Simulation summary

GeH4 adsorbed on bare α-quartz SiO2(0001), closed by siloxane bridges, coverage 0.70 per nm², intact by r2SCAN+rVV10 -> E_def,surf 0.00 eV, adsorbate preparation energy 0.00 eV, interaction energy (E_int) of the distorted fragments, adsorbate and surface -0.17 eV, Ec^nl contribution to E_ads -0.12 eV, adsorption ΔZPE 0.03 eV, highest harmonic wavenumber of the adsorbate 2181 cm^-1
hydroxylated monoclinic HfO2(001) (7.6 bridging OH per nm²) with adsorbed BCl3, molecular adsorption, coverage 0.95 nm⁻² by r2SCAN+rVV10 -> E_def,surf 1.27 eV, adsorbate preparation energy 2.24 eV, interaction energy (E_int) of the distorted fragments, adsorbate and surface -5.54 eV, Ec^nl contribution to E_ads -0.42 eV, adsorption ΔZPE 0.03 eV, highest harmonic wavenumber of the adsorbate 1050 cm^-1